DFT results

Calculations on PrPt2 intermetallic [Fd-3m, #227] with r2SCAN yield a theoretical density of 14.93 g cm⁻³, an energy above the lowest-energy combination of other phases of -56 meV per atom and a density of states at the Fermi level of 0.26 per eV per atom.

With HSE06+D3, we obtain for a neutral S vacancy in HfS3 [P21/m] a total magnetic moment change ΔM upon vacancy formation of 0.00 μB.

Calculations on the (10-11) face of molybdenum nitride (MoN) [P63/mmc, #194] with PBEsol yield a surface energy σ of 2.27 J/m^2.

With r2SCAN, we obtain for NbW3Mo2 intermetallic [Imma, #74] a net spin moment of 0.00 μB/atom.

With r²SCAN+rVV10, we obtain for the (11-23) face of indium bismuth selenide (In2BiSe) [P-3m1, #164] a workfunction of 4.83 eV.

With r²SCAN+rVV10, we obtain for ordered PtSe0.5S0.5 [P-4m2, #115] a bulk modulus K of 135 GPa.

Calculations on thorium cobalt silicide (ThCoSi2) [Cmcm, #63] with r2SCAN yield a V/N of 17.2 Å^3/atom.

With r2SCAN, we obtain for Ti4Zn3Ga intermetallic [Pmmm, #47] a heat of formation of -0.34 eV per atom.

With r²SCAN+rVV10, we obtain for Cs2GeO2Se [P-1, #2] a heat of formation of -1.67 eV per atom.

Calculations on the (01-12) face of magnesium aluminum chromium sulfide (Mg2AlCr3S8) [R-3m, #166] with r2SCAN yield an adsorption energy of intact H2 (r²SCAN) of -0.20 eV.

Calculations on BZT (Ba3O9Ta2Zn) with HSE06 yield a calculated band gap of 4.99 eV.

Calculations on AsCdPSi [I212121, #24] with HSE06 yield a heat of formation of -0.23 eV per atom.